Formula; Space group; Functional; Remark; Result
chalcopyrite-type CuPN2(100) covered by tetragonal ZrH2(101), fit 2; -; r2SCAN+rVV10; -; shortest interfacial contact distance 1.65 angstrom
orthorhombic LaLuO3(111) covered by fcc Cu(110); -; r2SCAN+rVV10; this method failed a lab check: work of separation; work of interfacial separation 1.34 J/m²
film of tetragonal BaHfN2(001) on cubic BaZrO3(100); -; r2SCAN+rVV10 with HSE06 band edges; -; "valence band offset (film relative to the substrate) 1.65 eV; conduction band offset (film relative to the substrate) -0.887 eV"
rhombohedral LaCuO2(01-12) covered by CsCl-type ErMg(100); -; r2SCAN+rVV10; -; "shortest interfacial contact distance 2.10 angstrom; dipole potential step across the interface 1.06 eV"
cubic InP(110) covered by body-centered cubic V(110); -; r2SCAN+rVV10; -; "shortest interfacial contact distance 2.34 angstrom; dipole potential step across the interface 0.706 eV"
cubic SrTiO3(110) covered by cubic CdTe(110); -; r2SCAN+rVV10; -; "work of interfacial separation 0.382 J/m²; shortest interfacial contact distance 2.22 angstrom; dipole potential step across the interface 0.531 eV"
film of hexagonal SrAgP(10-14) on cuprite Cu2O(110); -; r2SCAN+rVV10 with HSE06 band edges; -; "valence band offset (film relative to the substrate) 1.34 eV; conduction band offset (film relative to the substrate) 0.332 eV"
body-centered cubic Ta(110) covered by hexagonal Nd(0001); -; r2SCAN+rVV10; -; "work of interfacial separation 2.92 J/m²; shortest interfacial contact distance 2.95 angstrom; ΔΦ (film relative to the substrate) -1.64 eV"
In0.1875Ga0.8125As0.75P0.25/GaAs0.8125P0.1875 on GaAs(001); -; HSE06 + SOC; -; "conduction band offset (second layer relative to the first layer) 0.150 eV; valence band offset (first layer relative to the second layer) -0.00524 eV; calculated energy gap of the first layer 1.31 eV; calculated energy gap of the second layer 1.46 eV"
Cmc21 ZrGeTe4(010) on P-4m2 AlGaAs2(100) [zincblende (110)]; -; r2SCAN+rVV10; -; "work of interfacial separation 0.366 J/m²; shortest interfacial contact distance 2.65 angstrom; dipole potential step across the interface -0.251 eV"
β-Al0.25In0.25Ga1.5O3/β-Al0.25In0.5Ga1.25O3 interface, strained to β-Al0.25In0.25Ga1.5O3 (010); -; a dielectric-dependent hybrid + SOC; -; "conduction band offset (second layer relative to the first layer) -0.263 eV; calculated energy gap of the first layer 4.94 eV; calculated energy gap of the second layer 4.57 eV"
orthorhombic BaAu2P4(011) contacted by NaCl-type ThP(100); -; r2SCAN+rVV10 with HSE06 band edges; this method failed a lab check: a barrier's change between two metals on one substrate; "Schottky barrier Φ_n 0.285 eV; Schottky barrier Φ_p 0.481 eV"
cubic CaTe(100) covered by tetragonal FePt(101); -; r2SCAN+rVV10; this method failed a lab check: work of separation; work of interfacial separation 1.43 J/m²
Bi0.5Y0.5ScO3/KTaO3 interface, strained to KNbO3 (001); -; a dielectric-dependent hybrid + SOC; -; "valence band offset (first layer relative to the second layer) 0.910 eV; calculated energy gap of the first layer 4.23 eV; calculated energy gap of the second layer 3.76 eV"
cubic TiN(100) covered by monoclinic Pt5Se4(001); -; r2SCAN+rVV10; -; "work of interfacial separation 1.33 J/m²; shortest interfacial contact distance 2.52 angstrom; ΔΦ (film relative to the substrate) 2.46 eV"
cubic Ge(111) covered by trigonal Mg3Sb2(0001); -; r2SCAN+rVV10; -; "work of interfacial separation 1.22 J/m²; shortest interfacial contact distance 2.66 angstrom; dipole potential step across the interface -0.999 eV"
film of zircon GdVO4(110) on SiO2(001) [P41212]; -; r2SCAN+rVV10 with HSE06 band edges; 4f levels left out; "valence band offset (film relative to the substrate) -0.189 eV; conduction band offset (film relative to the substrate) -3.28 eV"
B1 MgO(100) covered by α-V3S(100), fit 2; -; r2SCAN+rVV10; -; "shortest interfacial contact distance 2.04 angstrom; dipole potential step across the interface 1.64 eV"
Ca0.5Sr0.5SnO3/KTaO3 interface, strained to SrTiO3 (001); -; a dielectric-dependent hybrid + SOC; this method failed a lab check: barrier for electrons; conduction band offset (second layer relative to the first layer) -0.759 eV
P61 In2Se3(10-10) on I-42d CuInSe2(110); -; r2SCAN+rVV10; -; "work of interfacial separation 0.519 J/m²; shortest interfacial contact distance 2.40 angstrom; dipole potential step across the interface -0.0593 eV"
monoclinic As2Te3(201) covered by cubic MgAu(110); -; r2SCAN+rVV10; this method failed a lab check: work of separation; work of interfacial separation 0.764 J/m²
NaCl-type NaI(100) covered by hexagonal Ti2AlC(0001); -; r2SCAN+rVV10; this method failed a lab check: work of separation; work of interfacial separation 0.827 J/m²
trigonal CaO2H2(0001) contacted by orthorhombic ScGe(010); -; r2SCAN+rVV10 with HSE06 band edges; this method failed a lab check: a barrier's change between two metals on one substrate; "Schottky barrier Φ_n 0.549 eV; Schottky barrier Φ_p 5.59 eV"
Zn8TeSe7; F-43m, no. 216; an estimate of the branch point (r2SCAN); -; E_CNL − E_V 1.09 eV
cubic RbCl(100) covered by cubic C(100); -; r2SCAN+rVV10; -; shortest interfacial contact distance 3.16 angstrom
body-centered cubic Nb(110) covered by 3C-Ag(110); -; r2SCAN+rVV10; -; "work of interfacial separation 2.87 J/m²; shortest interfacial contact distance 2.73 angstrom; ΔΦ (film relative to the substrate) -0.494 eV"
GaSb0.5As0.5/Al0.0625Ga0.9375As0.4375Sb0.5625 interface, strained to InP (001); -; HSE06 + SOC; -; "conduction band offset (second layer relative to the first layer) 0.0778 eV; valence band offset (first layer relative to the second layer) -0.0418 eV; calculated energy gap of the first layer 0.741 eV; calculated energy gap of the second layer 0.777 eV"
BL ZrBr; -; r2SCAN+rVV10; this method failed a lab check: normal stiffness; interfacial normal stiffness 55.9 GPa/nm
bilayer with SrFI on top of GeS; -; r2SCAN+rVV10 with HSE06 band edges; this method failed a lab check: barrier for holes; valence band offset (bottom layer relative to the top layer) 1.76 eV
Cc Cu2SnS3(010) on P-4m2 Si3Ge(112) [diamond structure (110)]; -; r2SCAN+rVV10; -; "work of interfacial separation 2.21 J/m²; shortest interfacial contact distance 2.23 angstrom; dipole potential step across the interface 0.240 eV"
m-LaVO4(010) covered by tetragonal CdGeAs2(110); -; r2SCAN+rVV10; -; "work of interfacial separation 0.644 J/m²; shortest interfacial contact distance 1.97 angstrom; dipole potential step across the interface 0.788 eV"
cubic TiN(100) covered by hexagonal YSi2(10-10); -; r2SCAN+rVV10; -; "work of interfacial separation 1.21 J/m²; shortest interfacial contact distance 1.90 angstrom; ΔΦ (film relative to the substrate) 1.74 eV"